We ran transition-state theory on ωB97M-V//r²SCAN+rVV10 on the reaction O-H* + O-InCl2* → (O)2InCl* + HCl (later ligand exchange; following O-H* + InCl3 → O-InCl2* + HCl; the grafted In is bonded to one O and one OH of the surface) on hydroxylated bixbyite In2O3(111), with 3.4 bridging OH per nm² (1.78 nm² cell) (remark: r2SCAN+rVV10 missed its lab check on barriers; the products lie above the transition state) and found that its log k (base 10, s⁻¹), 100 °C is -17.4, its log k (base 10, s⁻¹), 200 °C is -10.9, its log k (base 10, s⁻¹), 300 °C is -6.6 and its log k (base 10, s⁻¹), 400 °C is -3.6.

We ran transition-state theory on rev-vdW-DF2//r²SCAN+rVV10 on the reaction Si-H* + Ti(NMe2)4 → Si-NMe2* + TiH(NMe2)3 (ligand's swap with surface hydrogen) on Si(100)-2×1 fully terminated by H–Si–Si–H dimers (1.18 nm² surface cell) (remark: not checked against measurements; the products lie above the transition state) and found that its decadic logarithm of the unimolecular rate constant (s⁻¹) for reaction of the adsorbed complex at 100 °C is 0.0, its decadic logarithm of the unimolecular rate constant (s⁻¹) for reaction of the adsorbed complex at 200 °C is 2.6, its decadic logarithm of the unimolecular rate constant (s⁻¹) for reaction of the adsorbed complex at 300 °C is 4.3 and its decadic logarithm of the unimolecular rate constant (s⁻¹) for reaction of the adsorbed complex at 400 °C is 5.5.

We ran transition-state theory on HSE06-D3(BJ)//r²SCAN+rVV10 with a CCSD(T) cluster correction on the reaction O-AlMe(OiPr)* + H2O → O-AlMe(OH)* + iPrOH (co-reactant's ligand exchange; following O-H* + AlMe2(OiPr) → O-AlMe(OiPr)* + CH4; the grafted Al is bonded to one O and one OH of the surface) on α-cristobalite SiO2(101) surface with 4.9 single silanol groups/nm² (1.63 nm² surface cell) (remark: r2SCAN+rVV10 missed its lab check on barriers; the products lie above the transition state) and found that its decadic logarithm of the unimolecular rate constant (s⁻¹) for reaction of the adsorbed complex at 100 °C is 7.6, its decadic logarithm of the unimolecular rate constant (s⁻¹) for reaction of the adsorbed complex at 200 °C is 8.5, its decadic logarithm of the unimolecular rate constant (s⁻¹) for reaction of the adsorbed complex at 300 °C is 9.1 and its decadic logarithm of the unimolecular rate constant (s⁻¹) for reaction of the adsorbed complex at 400 °C is 9.4.

When the reaction O-SiCl3* + H2O → O-SiCl2(OH)* + HCl (co-reactant's ligand exchange; following O-H* + SiCl4 → O-SiCl3* + HCl; the grafted Si is bonded to one O of the surface) on amorphous InGaZnO4 with a surface OH concentration of 6.9 per nm² (surface cell area 1.16 nm²) is calculated with transition-state theory on RPBE//r²SCAN+rVV10 (remark: r2SCAN+rVV10 missed its lab check on barriers; a lower path may exist; one patch of a glass that a learned potential made), the log k (base 10, s⁻¹) referenced to the adsorbed state, T = 300 °C is 1.3 and the log k (base 10, s⁻¹) referenced to the adsorbed state, T = 400 °C is 2.9.